Calculated properties

Q: What does r2SCAN give for interstitial Mn in rutile GeO2 (P42/mnm) (remark: this charge state isn't settled)?
A: The Bader charge on Mn for defect charge state q = +2 is 1.46 e.

Task: estimate the r²SCAN+rVV10 result for Mn_Pb in B1 lead monoselenide.
Answer: Bader charge on Mn for defect charge state q = 0 1.18 e

Q: What does r2SCAN give for Mn_Si in hafnium(IV) silicate (I4₁/amd, tetragonal) (remark: this charge state isn't settled)?
A: The Bader charge on Mn for defect charge state q = +3 is 2.09 e.

Task: estimate the r²SCAN+rVV10 result for Mnᵢ in wurtzite cadmium monosulfide (P6₃mc, hexagonal).
Answer: Bader charge on Mn for defect charge state q = +2 1.23 e and Bader charge on Mn for defect charge state q = +1 0.82 e